BaAuInGa2 (Imm2) / r²SCAN / N(E_F) 0.39 per eV per atom